r²SCAN+rVV10 gives ordered Sn<sub>0.8</sub>Ge<sub>0.2</sub>Te (space group I4) an electron DOS effective mass of 1.8 m₀, a N<sub>c</sub> at 300 K of 6.1e+19 cm⁻³, an energy separation between the two lowest conduction bands of 0.01 eV, a hole eff. mass of 0.11 m₀, a DOS effective mass m*<sub>DOS</sub> (holes) of 0.36 m₀ and an effective valence band density of states (300 K) of 5.4e+18 cm⁻³.